{"formula": "ScPO4", "sg": "P21/c", "xc": "r2SCAN meta-GGA", "mean distance between the phosphorus site and the 6 closest atoms [angstrom]": 1.735}
{"formula": "monoclinic ScPSe₃", "sg": "No. 11", "xc": "DFT (PBEsol)", "mean distance between the phosphorus site and the 6 closest atoms [angstrom]": 2.610}
{"formula": "P2Se3", "sg": "P21/m", "xc": "DFT (PBEsol)", "mean distance between the phosphorus site and the 6 closest atoms [angstrom]": 2.625}
{"formula": "La3Y2LuSb3P3", "sg": "Cm", "xc": "r2SCAN meta-GGA", "mean distance between the phosphorus site and the 6 closest atoms [angstrom]": 2.965}
{"formula": "monoclinic InHgBi₂P₂", "sg": "No. 6", "xc": "r2SCAN meta-GGA", "mean distance between the phosphorus site and the 6 closest atoms [angstrom]": 2.823}